DFT results

Task: estimate the WC result for MnFeSn2 (Fm-3m, No. 225).
Answer: density of states within about 0.2 eV of the Fermi level 0.912 states/eV per atom, mean Fermi velocity 3.212 10⁵ m/s, spin polarisation near the Fermi level -51.50 % and largest spin moment on one atom 2.701 μB

Q: What does r2SCAN+SOC give for CaZn4Si3 (P4/mmm, No. 123)?
A: The density of states within about 0.2 eV of the Fermi level is 0.183 states/eV per atom.

Q: What does AM05+SOC give for Ca2Rh3Zn (R-3m)?
A: The density of states within about 0.2 eV of the Fermi level is 0.839 states/eV per atom.

Task: estimate the DFT-PBEsol result for Mo2AlC (P63/mmc) (on the lattice of Ta2AlC).
Answer: density of states within about 0.2 eV of the Fermi level 0.613 states/eV per atom

Task: estimate the DFT-PBEsol result for HfTaGaC (P-3m1) (-1% biaxial strain in the (11-20) plane).
Answer: density of states within about 0.2 eV of the Fermi level 0.279 states/eV per atom, energy relative to the unstrained cell 3.459 meV/atom and mean in-plane stress, positive in tension -3.753 GPa

Task: estimate the r2SCAN+SOC result for SrMgInZn (R3m) (on the lattice of SrMgAgZn).
Answer: density of states within about 0.2 eV of the Fermi level 0.555 states/eV per atom and mean Fermi velocity 5.061 10⁵ m/s

Task: estimate the SG4 result for LuPt (Cmcm, No. 63).
Answer: density of states within about 0.2 eV of the Fermi level 0.625 states/eV per atom, mean Fermi velocity 5.092 10⁵ m/s, Drude plasma energy (mean over directions) 5.128 eV and resistivity times mean free path, ρλ (mean over directions) 11.41 10⁻¹⁶ Ω m²

Q: What does DFT (LDA) give for A15 Nb3Ir (biaxial ε∥ = +1%, (001) plane)?
A: The density of states within about 0.2 eV of the Fermi level is 0.703 states/eV per atom, the energy relative to the unstrained cell is 5.435 meV/atom and the mean in-plane stress, positive in tension is 5.200 GPa.

Task: estimate the DFT-PBEsol result for Nb5Mo (Cmmm, No. 65).
Answer: density of states within about 0.2 eV of the Fermi level 1.231 states/eV per atom

Task: estimate the LDA+SOC result for ordered Hf0.5Zr0.5Se1.5Te0.5 (P3m1, No. 156).
Answer: density of states within about 0.2 eV of the Fermi level 0.216 states/eV per atom

Q: What does SCAN+rVV10 give for Y2TiRh3 (P4/mmm) (on the lattice of Sc2TiRh3)?
A: The density of states within about 0.2 eV of the Fermi level is 0.624 states/eV per atom.

Task: estimate the OFR2 result for Sc4NbTe4 (C2/m, No. 12).
Answer: density of states within about 0.2 eV of the Fermi level 0.721 states/eV per atom

Q: What does r2SCAN-L give for HfPdCuIn (F-43m, No. 216) (biaxial ε∥ = +3%, (110) plane)?
A: The density of states within about 0.2 eV of the Fermi level is 0.415 states/eV per atom, the mean Fermi velocity is 5.013 10⁵ m/s, the energy relative to the unstrained cell is 18.07 meV/atom and the mean in-plane stress, positive in tension is 5.662 GPa.

Task: estimate the DFT-PBEsol result for AuSe2 (P63/mmc, No. 194).
Answer: density of states within about 0.2 eV of the Fermi level 0.564 states/eV per atom, Drude plasma energy (mean over directions) 4.325 eV, Drude plasma energy (in the basal plane) 3.401 eV, Drude plasma energy (along c) 5.745 eV, resistivity times mean free path, ρλ (mean over directions) 14.88 10⁻¹⁶ Ω m² and resistivity times mean free path, ρλ (in the basal plane) 24.15 10⁻¹⁶ Ω m²

Q: What does DFT (LDA) give for TiIrRhCu (Pmmm, No. 47)?
A: The density of states within about 0.2 eV of the Fermi level is 0.837 states/eV per atom and the mean Fermi velocity is 2.971 10⁵ m/s.

Task: estimate the DFT-HSE06 result for Al (P6/mmm, No. 191).
Answer: density of states within about 0.2 eV of the Fermi level 0.404 states/eV per atom and mean Fermi velocity 14.85 10⁵ m/s

Q: What does DFT-PBEsol give for La2Pd2O3N (Fmmm, No. 69) (in the La2Ni2O3N lattice)?
A: The density of states within about 0.2 eV of the Fermi level is 0.212 states/eV per atom.

Task: estimate the vdW-DF3-opt2 result for TiMoSSe3 (P3m1, No. 156) (biaxial ε∥ = +0.8%, (0001) plane).
Answer: density of states within about 0.2 eV of the Fermi level 0.357 states/eV per atom, energy relative to the unstrained cell 1.546 meV/atom and mean in-plane stress, positive in tension 1.515 GPa

Q: What does DFT-HSE06 give for PdInSn (F-43m, No. 216)?
A: The density of states within about 0.2 eV of the Fermi level is 0.293 states/eV per atom, the mean Fermi velocity is 12.23 10⁵ m/s, the shear modulus (Hill average) is 29.23 GPa, the Young's modulus (Hill average) is 78.52 GPa, the elastic constant C11 is 119.3 GPa and the elastic constant C12 is 65.38 GPa.

Task: estimate the HSE12s result for Co4HfNbSi4 (Cmmm, No. 65) (+2.4% uniaxial strain parallel to [100]).
Answer: density of states within about 0.2 eV of the Fermi level 0.310 states/eV per atom, energy relative to the unstrained cell 8.386 meV/atom and uniaxial stress, positive in tension 8.578 GPa

Q: What does DFT-PBEsol give for MoC (Cmcm) (at 8 GPa)?
A: The density of states within about 0.2 eV of the Fermi level is 0.467 states/eV per atom and the mean Fermi velocity is 6.062 10⁵ m/s.

Task: estimate the vdW-DF3-opt1 result for HfAu (Pmma).
Answer: density of states within about 0.2 eV of the Fermi level 1.026 states/eV per atom and mean Fermi velocity 3.431 10⁵ m/s

Q: What does HISS give for NiBi2 (C2/m) (+1.6% uniaxial strain along [001])?
A: The density of states within about 0.2 eV of the Fermi level is 0.345 states/eV per atom, the energy relative to the unstrained cell is 1.198 meV/atom and the uniaxial stress, positive in tension is 1.030 GPa.

Task: estimate the r2SCAN+rVV10 result for FeCo2NiN (P4/mmm).
Answer: density of states within about 0.2 eV of the Fermi level 0.628 states/eV per atom, spin polarisation near the Fermi level -66.36 % and largest spin moment on one atom 2.755 μB